DFT results

Within r2SCAN, neutral Vac_Hf (next to 12 Al and 4 Hf) in Hf3NbAl8 [#160] (periodic cell with 48 atoms) is found to have a density of states within about 0.4 eV of the Fermi level of 0.397 states/eV per atom.
MgCu2SiSe4 (100) [#121] (film 8.5 angstroms in thickness) was studied in PBEsol (remark: doubtful: the cells may differ in a second way, such as a distortion that only some of them made, so their differences needn't come from the stated change), where its surface energy equals 0.83 J/m².
Ru_In (site 1 of 2) in super-Cmcm indium(III) antimonide (sublattice concentration 1/12) was studied in WC (remark: doubtful: it includes the strain energy of another functional's geometry), where its substitution energy equals 1.52 eV.
Within MACE-MPA-0 (machine-learned potential), Hf2Co3Ge (10-10) [#194] (film 8.6 angstroms in thickness) is found to have a surface energy of 2.30 J/m².
Neutral Vac_In in In2GaAlAs4 [#115] (32-atom simulation cell, with respect to the elemental phases) was studied in PET-OMAD-S (machine-learned potential), where its defect formation energy equals 3.10 eV.
Ta_U in USiS [#129] (sublattice concentration 1/8) was studied in r2SCAN (remark: doubtful: the cell isn't fully relaxed), where its density of states within about 0.4 eV of the Fermi level equals 0.766 states/eV per atom, its spin polarisation near the Fermi level equals 71.65 %, its net spin moment of the cell equals 16.12 μB and its largest spin moment on one atom equals 2.363 μB.
Within HSE06, orthorhombic antiperovskite Sr3SiO (100) (film 7.1 angstroms in thickness) is found to have an ionization potential of 2.09 eV.
Within r2SCAN, RuCoNi (010) [#25] (film 8.9 angstroms in thickness) is found to have a density of states within about 0.2 eV of the Fermi level of 1.172 states/eV per atom, a spin polarisation near the Fermi level of -28.51 % and a largest spin moment on one atom of 2.010 μB.
Within r2SCAN, a neutral Ga-on-Sb antisite (site 2 of 6) in Ga5AlSb6 [Pm] (24-atom cell) is found to have a mean outward shift of the defect site's first shell of neighbours of -0.141 Å and a largest shift of a host atom of 0.167 Å.
Within PBEsol+DMFT, neutral Ni_i in La2Ni4AgP3 [#115] (periodic cell with 30 atoms) is found to have a largest lasting moment of a d shell in the paramagnet of 0.073 μB and a largest instantaneous moment of a d shell of 0.999 μB.
Sn substituting for Bi (9-fold site) in Ba7Bi3O2 [I4/mmm] (1 in 6) was studied in r²SCAN+SOC, where its density of states within about 0.4 eV of the Fermi level equals 0.351 states/eV per atom.
Pd4Ni5 (100) [#139] (film 7.8 angstroms in thickness) was studied in r2SCAN, where its surface energy equals 1.97 J/m².
Mg2Rh6C (111) [#225] (film 4.5 angstroms in thickness) was studied in r2SCAN, where its surface energy equals 2.07 J/m².
Neutral Vac_O (4-fold site) in SrNi2As2O8 [#148] (periodic cell with 52 atoms) was studied in r2SCAN, where its largest shift of a host atom equals 0.214 Å.
LaFeSi2 (001) [#63] (film 8.0 angstroms in thickness) was studied in PBEsol, where its net moment equals 0.34 μB per atom.
Zr2Zn3 (100) [#127] (film 6.5 angstroms in thickness) was studied in MACE-MPA-0 (machine-learned potential), where its surface energy equals 1.58 J/m².
WMo2Ge4Si2 [#42] was studied in HSE06, where its density of states within about 0.2 eV of the Fermi level equals 0.064 states/eV per atom.
Within PBEsol, a neutral V-on-Nb antisite in NbVO5 [C2] (28-atom cell) is found to have a mean outward shift of the defect site's first shell of neighbours of -0.076 Å and a largest shift of a host atom of 0.191 Å.
Within PBEsol, α′-Ag3In (111) (film 7.2 angstroms in thickness) is found to have a surface energy of 0.83 J/m².
Within HSE06, neutral Vac_Pd in TaPdCu4 [#216] (periodic cell with 24 atoms) is found to have a density of states within about 0.4 eV of the Fermi level of 0.380 states/eV per atom.
In_Mg in MgRh2Al [#123] (sublattice concentration 1/8) was studied in PBEsol, where its density of states within about 0.4 eV of the Fermi level equals 0.291 states/eV per atom.
Neutral B_i in trititanium aluminide [#139] (36-atom supercell, Ti-rich conditions) was studied in r2SCAN, where its defect formation energy equals -0.17 eV.
Cu2I4BrCl [#6] was studied in evGW0@r²SCAN, where its calculated band gap equals 1.35 eV.
WMo2Al8 (100) [#12] (film 9.0 angstroms in thickness) was studied in BLYP (remark: doubtful: it includes the strain energy of another functional's geometry), where its surface energy equals 1.70 J/m².
Within HSE06, neutral Vac_Ga in In3Ga2As3Sb2 [#119] (periodic cell with 30 atoms) is found to have a calculated gap between filled and empty levels of 0.000 eV.
Within r2SCAN, the (100) surface of Ni2AuZn [I-4m2] (5.6 Å film) (remark: doubtful: it includes the strain energy of another functional's geometry) is found to have a surface energy of 1.76 J/m².
Sn_Al (site 1 of 3) in WAl5 [#182] (sublattice concentration 1/30) was studied in MS-B86bl, where its density of states within about 0.4 eV of the Fermi level equals 0.214 states/eV per atom.
Within LDA, TaNbMo2P4 [#156] is found to have a density of states within about 0.4 eV of the Fermi level of 0.410 states/eV per atom.
Within SOGGA, Mg2InBi (001) [#59] (film 10.5 angstroms in thickness) (remark: doubtful: the cells may differ in a second way, such as a distortion that only some of them made, so their differences needn't come from the stated change) is found to have a density of states within about 0.2 eV of the Fermi level of 0.446 states/eV per atom.
Within HSE06, hexagonal close-packed barium metal (10-10) (film 7.5 angstroms in thickness) is found to have a density of states within about 0.2 eV of the Fermi level of 1.889 states/eV per atom.
Within r2SCAN, I_Te (5-fold site) in La4Te7 [#35] (sublattice concentration 1/21) is found to have a density of states within about 0.4 eV of the Fermi level of 0.170 states/eV per atom.
Neutral Mo_Se (site 3 of 4) in a sheet of WMo3Se4Te4 (periodic cell with 72 atoms) was studied in LDA (remark: doubtful), where its electron affinity equals 4.73 eV.